- rhombohedral strontium platinum selenide Sr2PtSe (space group No. 166): PBEsol+SOC computed band gap 0.87 eV
- cubic Mg2SiO4 (dimagnesium silicate) (space group No. 227): CAM-B3LYP computed band gap 10.44 eV [expt.: Mg2SiO4 (forsterite, Pnma): band gap = 7.8 eV]
- B3Al2P2Sb3 (space group R3m): GGA-PBEsol computed band gap 0.49 eV
- triclinic WNbZrSnS8 (space group No. 2): HSE computed band gap 0.00 eV